First-principles data

the gas-phase reaction SiMe3(hfac) → SiMe3 + hfac (hfac: hexafluoroacetylacetonato) was studied in r2SCAN-D4//PBE0-D3(BJ) (remark: not checked against measurements), where its bond dissociation enthalpy at 298 K equals 422.3 kJ/mol. Within CCSD(T)//PBE0-D3(BJ), the gas-phase reaction GeMe4 → GeMe3 + Me is found to have a bond dissociation enthalpy at 298 K of 340.0 kJ/mol. Within r2SCAN-D4//PBE0-D3(BJ), the gas-phase reaction IrBr3 → IrBr2 + Br (remark: not checked against measurements; a ground state's spin is unsure; spin-orbit coupling is treated only roughly) is found to have a bond dissociation enthalpy at 298 K of 223.5 kJ/mol. Within ωB97M-V//PBE0-D3(BJ), the gas-phase reaction V(OtBu)4 → V(OtBu)3 + OtBu (remark: not checked against measurements) is found to have a bond dissociation enthalpy at 298 K of 346.8 kJ/mol, a Gibbs energy of reaction at 298 K and 1 bar of 274 kJ/mol, a Gibbs energy of reaction at 500 K and 1 bar of 224 kJ/mol and a Gibbs energy of reaction at 700 K and 1 bar of 175 kJ/mol. the gas-phase reaction ZnBr → Zn + Br was studied in CCSD(T)//PBE0-D3(BJ), where its bond dissociation enthalpy at 298 K equals 155.3 kJ/mol. Within r2SCAN-D4//PBE0-D3(BJ), the gas-phase reaction GeH(NMe2)3 → Ge(NMe2)3 + H is found to have a bond dissociation enthalpy at 298 K of 308.3 kJ/mol. Within CCSD(T)//PBE0-D3(BJ), the gas-phase reaction SbCl2(OEt) → SbCl2 + OEt (remark: not checked against measurements) is found to have a bond dissociation enthalpy at 298 K of 312.2 kJ/mol. Within ωB97M-V//PBE0-D3(BJ), the gas-phase reaction SnCl3(NC4H8) → SnCl3 + NC4H8 (NC4H8: pyrrolidino) (remark: not checked against measurements) is found to have a bond dissociation enthalpy at 298 K of 238.7 kJ/mol, a Gibbs energy of reaction at 298 K and 1 bar of 184 kJ/mol, a Gibbs energy of reaction at 500 K and 1 bar of 144 kJ/mol and a Gibbs energy of reaction at 700 K and 1 bar of 104 kJ/mol. Within PBE0-D3(BJ), the gas-phase reaction ZrCl3I → ZrCl3 + I (remark: not checked against measurements) is found to have a bond dissociation enthalpy at 298 K of 326.7 kJ/mol and a reaction entropy at 298 K and 1 bar of 132 J/(mol K). the gas-phase reaction Ru(CO)4(N2) → Ru(CO)3(N2) + CO was studied in ωB97M-V//PBE0-D3(BJ) in PySCF (remark: this method missed its lab check), where its bond dissociation enthalpy at 298 K equals 112.9 kJ/mol. Within r2SCAN-D4//PBE0-D3(BJ), the gas-phase reaction IF5 → IF4 + F (remark: not checked against measurements) is found to have a bond dissociation enthalpy at 298 K of 378.2 kJ/mol. the gas-phase reaction Re(CO)4 → Re(CO)3 + CO was studied in CCSD(T)//PBE0-D3(BJ) (remark: not checked against measurements; the program warned about an electronic state), where its bond dissociation enthalpy at 298 K equals 183.2 kJ/mol. the gas-phase reaction Si(tBu)4 → Si(tBu)3 + tBu was studied in PBE0-D3(BJ), where its bond dissociation enthalpy at 298 K equals 265.4 kJ/mol and its reaction entropy at 298 K and 1 bar equals 257 J/(mol K). the gas-phase reaction Al(NH2)(NMe2)2 → Al(NMe2)2 + NH2 was studied in ωB97M(2)//PBE0-D3(BJ) (remark: not checked against measurements), where its bond dissociation enthalpy at 298 K equals 449.2 kJ/mol. Within CCSD(T)//PBE0-D3(BJ), the gas-phase reaction AlMe3(CO) → AlMe3 + CO is found to have a bond dissociation enthalpy at 298 K of 26.6 kJ/mol. the gas-phase reaction ZnH(OtBu) → Zn(OtBu) + H was studied in CCSD(T)//PBE0-D3(BJ), where its bond dissociation enthalpy at 298 K equals 346.0 kJ/mol. the gas-phase reaction Zr(OEt)4 → Zr(OEt)3 + OEt was studied in r2SCAN-D4//PBE0-D3(BJ) (remark: not checked against measurements), where its bond dissociation enthalpy at 298 K equals 444.4 kJ/mol. the gas-phase reaction AlCl2(NEtMe) → AlCl2 + NEtMe was studied in ωB97M-V//PBE0-D3(BJ) (remark: not checked against measurements), where its bond dissociation enthalpy at 298 K equals 391.8 kJ/mol, its Gibbs energy of reaction at 298 K and 1 bar equals 336 kJ/mol, its Gibbs energy of reaction at 500 K and 1 bar equals 297 kJ/mol and its Gibbs energy of reaction at 700 K and 1 bar equals 260 kJ/mol. the gas-phase reaction Ti(NMe2)3(OSiH3) → Ti(NMe2)2(OSiH3) + NMe2 was studied in r2SCAN-D4//PBE0-D3(BJ) (remark: not checked against measurements), where its bond dissociation enthalpy at 298 K equals 322.3 kJ/mol. the gas-phase reaction GeCl2(NH2Me) → GeCl2 + MeNH2 was studied in CCSD(T)//PBE0-D3(BJ) (remark: not checked against measurements), where its bond dissociation enthalpy at 298 K equals 102.0 kJ/mol. Within ωB97M(2)//PBE0-D3(BJ), the gas-phase reaction Sc(Me-amd)3 → Sc(Me-amd)2 + Me-amd (Me-amd: N,N'-dimethylacetamidinato) (remark: not checked against measurements) is found to have a bond dissociation enthalpy at 298 K of 465.8 kJ/mol. the gas-phase reaction W(OiPr)5 → W(OiPr)4 + OiPr was studied in PBE0-D3(BJ) (remark: not checked against measurements), where its bond dissociation enthalpy at 298 K equals 321.1 kJ/mol and its reaction entropy at 298 K and 1 bar equals 188 J/(mol K). Within PBE0-D3(BJ), the gas-phase reaction Rh(hfac)(cod) → Rh(cod) + hfac (cod: 1,5-cyclooctadiene, hfac: hexafluoroacetylacetonato) (remark: not checked against measurements) is found to have a bond dissociation enthalpy at 298 K of 451.9 kJ/mol and a reaction entropy at 298 K and 1 bar of 233 J/(mol K). the gas-phase reaction Pd(triaz)2 → Pd(triaz) + triaz (triaz: 1,3-diisopropyltriazenido) was studied in PBE0-D3(BJ) (remark: not checked against measurements), where its bond dissociation enthalpy at 298 K equals 306.3 kJ/mol and its reaction entropy at 298 K and 1 bar equals 243 J/(mol K). the gas-phase reaction AuMe(NCMe) → AuMe + MeCN (NCMe: acetonitrile) was studied in PBE0-D3(BJ) (remark: this method missed its lab check), where its bond dissociation enthalpy at 298 K equals 110.5 kJ/mol and its reaction entropy at 298 K and 1 bar equals 134 J/(mol K). Within r2SCAN-D4//PBE0-D3(BJ), the gas-phase reaction GeCl4(OMe2) → GeCl4 + Me2O (remark: not checked against measurements; a ligand is only loosely held) is found to have a bond dissociation enthalpy at 298 K of 12.5 kJ/mol. the gas-phase reaction HfI(NMe2)3 → HfI(NMe2)2 + NMe2 was studied in ωB97M-V//PBE0-D3(BJ) (remark: not checked against measurements), where its bond dissociation enthalpy at 298 K equals 409.5 kJ/mol, its Gibbs energy of reaction at 298 K and 1 bar equals 347 kJ/mol, its Gibbs energy of reaction at 500 K and 1 bar equals 304 kJ/mol and its Gibbs energy of reaction at 700 K and 1 bar equals 262 kJ/mol. Within ωB97M(2)//PBE0-D3(BJ), the gas-phase reaction Sc(nPr)Cl2 → ScCl2 + nPr (remark: not checked against measurements) is found to have a bond dissociation enthalpy at 298 K of 287.1 kJ/mol. the gas-phase reaction ZrCl3(OEt) → ZrCl3 + OEt was studied in ωB97M-V//PBE0-D3(BJ) (remark: not checked against measurements), where its bond dissociation enthalpy at 298 K equals 480.6 kJ/mol, its Gibbs energy of reaction at 298 K and 1 bar equals 428 kJ/mol, its Gibbs energy of reaction at 500 K and 1 bar equals 391 kJ/mol and its Gibbs energy of reaction at 700 K and 1 bar equals 354 kJ/mol. the gas-phase reaction GeF4(OMe2) → GeF4 + Me2O was studied in ωB97M(2)//PBE0-D3(BJ) (remark: not checked against measurements), where its bond dissociation enthalpy at 298 K equals 43.1 kJ/mol. the gas-phase reaction SiMe(NMe2)3 → Si(NMe2)3 + Me was studied in ωB97M-V//PBE0-D3(BJ), where its bond dissociation enthalpy at 298 K equals 397.6 kJ/mol, its Gibbs energy of reaction at 298 K and 1 bar equals 345 kJ/mol, its Gibbs energy of reaction at 500 K and 1 bar equals 309 kJ/mol and its Gibbs energy of reaction at 700 K and 1 bar equals 273 kJ/mol. Within CCSD(T)//PBE0-D3(BJ), the gas-phase reaction LaCl2(NH2) → LaCl2 + NH2 (remark: not checked against measurements) is found to have a bond dissociation enthalpy at 298 K of 410.7 kJ/mol.